We ran HSE on Co6TaW3 (space group #1) (remark: doubtful: it includes the strain energy of another functional's geometry) and found that its E_mix (ref. Ta2Co3 and W2Co3, both Fdd2) is -3.124 meV atom⁻¹.